DFT results

PET-OMat-S (machine-learned potential) gives silver on the palladium site in NiPdSi₂ (space group Pmn2₁) (1 in 8) an energy of substitution of 2.09 eV.